1. Ta4Nb2N3 (C2/m): DFT (PBE) ρ 13.00 g cm⁻³, mean nearest-neighbor separation 2.158 Å, cell length a 5.299 Å, b-axis lattice constant 9.230 Å, unit-cell edge length c 4.970 Å, angle between the a and c axes of the conventional cell 90.00 °